With r2SCAN, we obtain for Cr at the coincidence interface of Mo(110) with β-Si3N4(0001) (most stable site, one solute atom per 1.05 nm², matched at 15:2 surface cells, rotated by 19.5°, Si3N4 strained by 3.6% and 1.5%) (remark: an idealized interface, with no sites tried inside the Si3N4) a shortest Cr-N distance from the solute of 2.12 Å, a shortest Cr-Mo distance from the solute of 2.63 Å, a shortest Cr-Si distance from the solute of 2.68 Å, a Bader charge of the Cr solute of 0.58 e, a Hirshfeld magnetic moment of the Cr solute of 2.61 μB and a Voronoi volume of the Cr solute of 14.4 Å³.